R3m Sb2TeSe2(0001) on R-3c Al2O3(0001) was studied in r²SCAN+rVV10 with HSE06 band edges, where its valence band lineup (Sb2TeSe2 measured from Al2O3) equals 1.93 eV and its conduction band lineup (Sb2TeSe2 measured from Al2O3) equals -5.76 eV. cubic C(100)/polar orthorhombic ZrO2(110), fit 3 was studied in r²SCAN+rVV10 with HSE06 band edges, where its valence band lineup (C measured from ZrO2) equals 2.83 eV and its conduction band lineup (C measured from ZrO2) equals 2.63 eV. F-43m AlP(111)B on Pmn21 Cu2MgSiSe4(010), fit 2 was studied in r²SCAN+rVV10 with HSE06 band edges, where its valence band lineup (AlP measured from Cu2MgSiSe4) equals -0.00667 eV and its conduction band lineup (AlP measured from Cu2MgSiSe4) equals 0.142 eV. Within r²SCAN+rVV10 with HSE06 band edges, trigonal Nd2O2S(01-11)/tetragonal Zr3GeO8(101) (remark: 4f levels left out) is found to have a valence band lineup (Nd2O2S measured from Zr3GeO8) of 1.40 eV and a conduction band lineup (Nd2O2S measured from Zr3GeO8) of -0.426 eV. Within r²SCAN+rVV10 with HSE06 band edges, tetragonal Ga2AsP(100) [zincblende (110)]/calcium ferrite-type SrIn2O4(001) is found to have a valence band lineup (Ga2AsP measured from SrIn2O4) of 3.07 eV and a conduction band lineup (Ga2AsP measured from SrIn2O4) of 1.34 eV. F-43m BeSe(100) on Pbam PbZrO3(001) was studied in r²SCAN+rVV10 with HSE06 band edges, where its valence band lineup (BeSe measured from PbZrO3) equals 1.56 eV and its conduction band lineup (BeSe measured from PbZrO3) equals 1.36 eV. orthorhombic ScAlN2(100) [wurtzite (11-20)]/γ-Mg2GeO4(111) was studied in r²SCAN+rVV10 with HSE06 band edges, where its valence band lineup (ScAlN2 measured from Mg2GeO4) equals 1.70 eV and its conduction band lineup (ScAlN2 measured from Mg2GeO4) equals 0.664 eV. P42/mbc PdSe(001) on F-43m GaP(100) was studied in r²SCAN+rVV10 with HSE06 band edges, where its valence band lineup (PdSe measured from GaP) equals -0.240 eV and its conduction band lineup (PdSe measured from GaP) equals -1.54 eV.